First-principles data

orthorhombic Pr2Ir3Al9 (No. 63) | DFT (r2SCAN) | ΔE_f: -0.90 eV atom⁻¹
orthorhombic Sr3CuAu2(102) surface (No. 62) | r²SCAN+rVV10 | vacuum work function: 2.76 eV
ErGaF6 (Fm-3m) | r²SCAN+rVV10 (remark: 4f moments left out) | magnetic moment per atom: 0.00 μB/atom
rhombohedral BaCa7Ta12O38 (No. 146) | DFT (r2SCAN) | magnetic moment per atom: 0.00 μB/atom
orthorhombic TaAlGe(110) surface (No. 43) | DFT (r2SCAN) | vacuum work function: 4.44 eV
1T-TiTe2 (No. 164) | r²SCAN+rVV10 | exfoliation energy per unit area: 22.5 meV/Å^2 | exfoliation energy per unit area without the van der Waals term: 5.8 meV/Å^2
orthorhombic Ca3Pd6Bi5 (No. 59) | DFT (r2SCAN) | ΔE_f: -0.61 eV atom⁻¹
tetragonal LaPt3As (No. 129) | r²SCAN+rVV10 | shear modulus: 65 GPa | modulus of elasticity in tension: 172 GPa
tetragonal Li2BaAs (No. 129) | r²SCAN+rVV10 | ΔE_f: -0.84 eV atom⁻¹
Sr2La2O5 (Cmce), interstitial Al | r²SCAN, against HSE06's band edges | donor transition level below the conduction band minimum: 1.04 eV | acceptor level above the VBM: 4.43 eV | depth ΔE of the deepest defect level from the closer of E_c and E_v: 1.17 eV
tetragonal BaGaAlSe4 (No. 125) | r²SCAN+rVV10 | magnetic moment per atom: 0.00 μB/atom
beta-CaSiO3 (No. 2) | DFT (r2SCAN) | B_0: 103 GPa [measured: CaSiO3 (perovskite, Pm-3m): bulk modulus = 246 GPa (298 K, extrapolated to zero pressure (unquenchable phase), K0' fixed at 4, XRD compression)]